DFT results

According to r2SCAN+rVV10//rev-vdW-DF2, Mo(CO)3 adsorbed on O-precovered Mo(110) with 11.4 O atoms per nm² (supercell area of 1.75 nm²) (remark: the same calculation in rev-vdW-DF2 missed its lab check on clean surfaces; the layer rearranges into a higher form than its reference, and a lower one may exist; the layer has a lower arrangement that the search missed; the clean surface's cell may differ in width) has a change in adsorption energy from the clean surface (positive if weaker) of 3.10 eV.
At the RPBE//rev-vdW-DF2 level, PF3 adsorbed on Ru(0001) precovered with 5.7 CO per nm² (1.59 nm² cell) (remark: the same calculation in rev-vdW-DF2 missed its lab check on clean surfaces; the clean surface's cell may differ in width) shows a change in adsorption energy from the clean surface (positive if weaker) of 0.53 eV.